DFT results

According to r²SCAN+rVV10, an isolated slab with 6 metal-atom layers built from bulk P42/nmc HfO2 in the (001) orientation (reference cell for hkl: 3.6 × 3.6 × 5.2 Å, adsorbate loading per face: 4 H2O per 25 Å²) (remark: not checked against measurements; it may have no barrier to the lower form; some molecules are loosely bound and turn easily; sensitive to the arrangement of H; only metastable) has an absolute value of the vacuum-level discontinuity across the film of 0.01 eV.

According to r²SCAN on r²SCAN+rVV10 geometries, a vacuum-separated Hf0.5Zr0.5O2 (211) slab containing 5 cation planes and constructed from the antipolar orthorhombic structure (space group Pbca) (4 H2O adsorbed on each side of the slab per 90 Å² cell, Hf and Zr on alternating planes, indexed to a 10.0 × 5.2 × 5.1 Å bulk cell) (remark: not checked against measurements; sensitive to the arrangement of H) has an absolute value of the vacuum-level discontinuity across the film of 0.44 eV.